Simulation summary

r²SCAN predicts that CsN2V (Fd-3m) has a phonon free energy F_ph(50 K) of 61 meV atom⁻¹, a phonon free energy F_ph(100 K) of 58 meV atom⁻¹, a phonon free energy F_ph(200 K) of 43 meV atom⁻¹, a phonon free energy F_ph(298 K) of 21 meV atom⁻¹, a phonon free energy F_ph(600 K) of -85 meV atom⁻¹ and a phonon free energy F_ph(1000 K) of -280 meV atom⁻¹.
r²SCAN predicts that Zn(N3)2 (C2) has a powder SHG coefficient of 0.86 pm/V, a maximum second-order NLO coefficient d for co-polarized fundamental and SH waves of 1.45 pm/V and a Miller coefficient of 0.120 pm/V.
r²SCAN+rVV10 and r²SCAN predicts that In2SiTe (I-42d) (remark: signs depend on the cell's orientation) has an e14 coefficient of 0.16 C m⁻² and an e36 coefficient of 0.18 C m⁻².
r²SCAN and r²SCAN+rVV10 gives Sb2Se3 (P2_1/c) a wavenumber of the highest-lying longitudinal polar phonon of 233 cm-1.
HSE06+SOC predicts that hole-type charge carriers in K2O3Pb2 (I2_13) has a 300 K Seebeck coefficient when doped to 1e+18 carriers per cubic centimeter of 339 uV/K, a 300 K Seebeck coefficient when doped to 1e+19 carriers per cubic centimeter of 157 uV/K and a 300 K Seebeck coefficient when doped to 1e+20 carriers per cubic centimeter of 46 uV/K.
r²SCAN gives Sc2S3 (Pnma) a √⟨u_a²⟩ of Sc at 298 K of 0.082 Å, a root mean square displacement (RMSD) of Sc along the crystallographic b axis at 298 K of 0.107 Å, a Sc c-axis RMS displacement at 298 K of 0.095 Å, a √⟨u_a²⟩ of S at 298 K of 0.086 Å, a root mean square displacement (RMSD) of S along the crystallographic b axis at 298 K of 0.107 Å and a S c-axis RMS displacement at 298 K of 0.093 Å.
r²SCAN+SOC predicts that hole-type charge carriers in cubic GeMg2 (remark: The undoped crystal's own electrons and holes change the coefficient by 10 μV/K or more up to 10¹⁹ per cm³ at 600 K and up to 10²⁰ at 900 K, and the second set's often at heavier doping and lower temperature too. Those values, of which some even have their sign reversed, hang on the gap, and on giving electrons and holes the same relaxation time. r2SCAN usually makes a gap too narrow. HSE06 gives these bands a gap of 0.44 eV) has a 300 K Seebeck coefficient when doped to 1e+18 carriers per cubic centimeter of 502 uV/K, a 300 K Seebeck coefficient when doped to 1e+19 carriers per cubic centimeter of 310 uV/K, a 300 K Seebeck coefficient when doped to 1e+20 carriers per cubic centimeter of 149 uV/K and a 300 K Seebeck coefficient when doped to 1e+21 carriers per cubic centimeter of 46 uV/K.
r²SCAN+SOC gives AgP3S6 (P2/c) an intrinsic thermopower at 900 K with a scattering rate proportional to the density of states of -208 uV/K.
r²SCAN+rVV10 gives CdIn4P4S (R3m) (600 K) a phonon thermal conductivity in the a direction inside one 100 nm grain of 5.2 W/m·K, a lattice contribution to the thermal conductivity along b within one grain of size 100 nm of 5.2 W/m·K and an intragranular κ_lat along the c axis (grain size 100 nm) of 2.8 W/m·K.
r²SCAN predicts that B2CaS4 (Cccm) (600 K) has a phonon frequency below which 50% of the heat is carried of 110 cm-1 and a phonon frequency below which 90% of the heat is carried of 288 cm-1.
HSE gives Ir2Se3 (R-3c) an electronic dielectric constant of 15.7, a refractive index (RI) of 3.97, a birefringence Δn of 0.066, a normal-incidence reflectance below the band gap of 0.357 and an electronic polarizability of 18.9 Å³ per formula unit.
r²SCAN+SOC gives Ag2CdGeS4 (I-42m) (remark: The undoped crystal's own electrons and holes change the coefficient by 10 μV/K or more up to 10¹⁸ per cm³ at 900 K, and the second set's often at heavier doping and lower temperature too. Those values hang on the gap, and on giving electrons and holes the same relaxation time. r2SCAN usually makes a gap too narrow. HSE06 gives these bands a gap of 1.63 eV) an intrinsic electrical conductivity in the a direction divided by the relaxation time at 600 K of 0.00072 ×10¹⁸ per Ω m s, an intrinsic electrical conductivity in the a direction divided by the relaxation time at 900 K of 0.030 ×10¹⁸ per Ω m s, a c-axis electrical conductivity per relaxation time σ/τ of the undoped material at 600 K of 0.00061 ×10¹⁸ per Ω m s and a c-axis electrical conductivity per relaxation time σ/τ of the undoped material at 900 K of 0.025 ×10¹⁸ per Ω m s.
r²SCAN and r²SCAN+rVV10 predicts that Ag2CdSiTeSe3 (Cm) (remark: signs depend on the cell's orientation) has an ionic contribution to the electro-optic coefficient r13 of -0.91 pm/V, an ionic contribution to the electro-optic coefficient r51 of -0.72 pm/V, an ionic contribution to the electro-optic coefficient r11 of -0.35 pm/V, an ionic contribution to the electro-optic coefficient r23 of 1.28 pm/V, an ionic contribution to the electro-optic coefficient r42 of 0.96 pm/V and an ionic contribution to the electro-optic coefficient r53 of 0.20 pm/V.
r²SCAN+rVV10 predicts that Br2CuO2Sr2 (I4/mmm) (600 K) has a lattice contribution to the thermal conductivity parallel to a of 2.6 W/m·K, a lattice thermal conductivity along the b axis of 2.6 W/m·K and a κ_lat (c axis) of 0.58 W/m·K.
r²SCAN gives Al2S14SiY6 (P3) a nearest-neighbour Si–S distance of 2.12 Å, a nearest-neighbour Al–S distance of 2.21 Å and a nearest-neighbour Y–S distance of 2.69 Å.
r²SCAN+SOC gives holes in UO2F2 (R-3m) a 300 K Seebeck coefficient when doped to 1e+18 carriers per cubic centimeter of 661 uV/K, a 300 K Seebeck coefficient when doped to 1e+19 carriers per cubic centimeter of 463 uV/K, a 300 K Seebeck coefficient when doped to 1e+20 carriers per cubic centimeter of 269 uV/K and a 300 K Seebeck coefficient when doped to 1e+21 carriers per cubic centimeter of 104 uV/K.
r²SCAN gives CaSnV2O8 (C2/m) a calculated electronic band gap of 3.5 eV.
r²SCAN+U and HSE06 gives FeGaNiO4 (P4_122) a largest squared electromechanical coupling factor for thickness-shear vibration of 0.0 %, a maximum e_31,f of a clamped film of 0.00 C m⁻² and an energy harvesting figure of merit in the optimum orientation of 0 GPa.
HSE06+SOC predicts that hole-type charge carriers in Cu2S2TeZr (C2/m) has a 900 K Seebeck coefficient when doped to 1e+18 carriers per cubic centimeter of 315 uV/K, a 900 K Seebeck coefficient when doped to 1e+19 carriers per cubic centimeter of 331 uV/K and a 900 K Seebeck coefficient when doped to 1e+20 carriers per cubic centimeter of 145 uV/K.
r²SCAN predicts that hexagonal perovskite Ba5Nb4O15 (300 K) has a lattice thermal conductivity of 2.6 W/m·K, a lattice contribution to thermal conductivity in the isotopically pure limit of 2.6 W/m·K, a phonon thermal conductivity for a grain size of 100 nm of 2.1 W/m·K, a lattice thermal diffusivity of 1.1 mm²/s, a volumetric heat capacity at constant volume of 2.33 MJ/(m³ K) and a heat-capacity-weighted relative anharmonic linewidth (% of phonon frequency) of 2.8.
r²SCAN gives AgCaF4 (I4/mcm) an Ag c-axis RMS displacement at 298 K of 0.077 Å, an rms displacement of Ag perpendicular to c at 298 K of 0.092 Å, a Ca c-axis RMS displacement at 298 K of 0.087 Å, an rms displacement of Ca perpendicular to c at 298 K of 0.085 Å, a F c-axis RMS displacement at 298 K of 0.112 Å and an rms displacement of F perpendicular to c at 298 K of 0.108 Å.
r²SCAN+U predicts that AgAuF6Ni (P-31c) has a one-dimensional rms displacement of Ag atoms at 0 K of 0.044 Å, a one-dimensional rms displacement of Ni atoms at 0 K of 0.045 Å, a one-dimensional rms displacement of Au atoms at 0 K of 0.035 Å and a one-dimensional rms displacement of F atoms at 0 K of 0.069 Å.
r²SCAN predicts that ordered Zr0.5Ti0.5N (R-3m) has a high-energy cut-off of the phonon spectrum of 69 meV.
HSE06+SOC gives Ba2Zn2Bi2O (P63/mmc) a n_i at room temperature of 2.1e+17 cm⁻³, a n_i at 600 K of 1.4e+18 cm⁻³ and a n_i at 900 K of 5.6e+18 cm⁻³.